Ta2NbRh in Ama2; r²SCAN; electrons per atom (filled shells, Ta 5d) 3.9; band centre from the Fermi level (filled shells, Ta 5d) -2.40 eV; electrons per atom (filled shells, Nb 4d) 4.3; band centre from the Fermi level (filled shells, Nb 4d) -2.38 eV; electrons per atom (filled shells, Rh 4d) 8.1; band centre from the Fermi level (filled shells, Rh 4d) -3.36 eV
Tb2AlGe3 in Pnma; r²SCAN; electrons per atom (filled shells, Tb 5d) 2.2; band centre from the Fermi level (filled shells, Tb 5d) -2.81 eV; electrons per atom (filled shells, Al 3p) 1.9; band centre from the Fermi level (filled shells, Al 3p) -4.76 eV; electrons per atom (filled shells, Ge 4s) 1.3; band centre from the Fermi level (filled shells, Ge 4s) -8.93 eV
uranyl pyrovanadate (U2V2O11) in P21/c; r²SCAN; electrons per atom (filled shells, U 6d) 1.6; band centre from the valence band top (filled shells, U 6d) -3.05 eV; electrons per atom (filled shells, U 5f) 2.7; band centre from the valence band top (filled shells, U 5f) -1.46 eV; electrons per atom (filled shells, V 3d) 2.9; band centre from the valence band top (filled shells, V 3d) -3.49 eV
Cs2BiCu3F12 in R-3m; r²SCAN+U; electrons per atom (filled shells, Cu 3d) 9.1; band centre from the valence band top (filled shells, Cu 3d) -3.18 eV; electrons per atom (filled shells, F 2p) 5.7; band centre from the valence band top (filled shells, F 2p) -3.42 eV
Mn2Pd5Ga in Pbam; r²SCAN; electrons per atom (filled shells, Mn 3d) 5.4; band centre from the Fermi level (filled shells, Mn 3d) -3.21 eV; electrons per atom (filled shells, Pd 4d) 9.4; band centre from the Fermi level (filled shells, Pd 4d) -3.15 eV; electrons per atom (filled shells, Ga 4s) 1.2; band centre from the Fermi level (filled shells, Ga 4s) -7.30 eV
La2IrAu in R-3m; r²SCAN; electrons per atom (filled shells, La 5d) 2.1; band centre from the Fermi level (filled shells, La 5d) -2.58 eV; electrons per atom (filled shells, La 4f) 0.2; band centre from the Fermi level (filled shells, La 4f) -2.21 eV; electrons per atom (filled shells, Ir 5d) 8.1; band centre from the Fermi level (filled shells, Ir 5d) -2.47 eV
Sr2MnRh3Sb4 in P-4m2; r²SCAN; electrons per atom (filled shells, Sb 5p) 3.7; band centre from the Fermi level (filled shells, Sb 5p) -3.44 eV
La3Au3Zn8 in Immm; r²SCAN; electrons per atom (filled shells, La 5d) 2.9; band centre from the Fermi level (filled shells, La 5d) -2.39 eV; electrons per atom (filled shells, La 4f) 0.2; band centre from the Fermi level (filled shells, La 4f) -1.73 eV; electrons per atom (filled shells, Au 5d) 9.7; band centre from the Fermi level (filled shells, Au 5d) -4.89 eV
Sc2Au2Al in P4/mbm; r²SCAN; electrons per atom (filled shells, Sc 3d) 1.9; band centre from the Fermi level (filled shells, Sc 3d) -2.36 eV; electrons per atom (filled shells, Au 5d) 9.5; band centre from the Fermi level (filled shells, Au 5d) -5.46 eV; electrons per atom (filled shells, Al 3p) 2.6; band centre from the Fermi level (filled shells, Al 3p) -2.61 eV
Li3CmI6 in C2; r²SCAN+rVV10; electrons per atom (filled shells, Cm 6d) 1.9; electrons per atom (filled shells, Cm 5f) 7.2; band centre from the valence band top (filled shells, Cm 5f) -2.64 eV; electrons per atom (filled shells, I 5p) 5.4; band centre from the valence band top (filled shells, I 5p) -1.48 eV
Hf2Mn in Fd-3m; r²SCAN; electrons per atom (filled shells, Hf 5d) 3.1; band centre from the Fermi level (filled shells, Hf 5d) -1.75 eV; electrons per atom (filled shells, Mn 3d) 5.7; band centre from the Fermi level (filled shells, Mn 3d) -2.49 eV
C8H24InPSi2 in P-1; r²SCAN+rVV10; electrons per atom (filled shells, P 3p) 3.9; band centre from the valence band top (filled shells, P 3p) -1.71 eV; electrons per atom (filled shells, H 1s) 0.6; band centre from the valence band top (filled shells, H 1s) -4.64 eV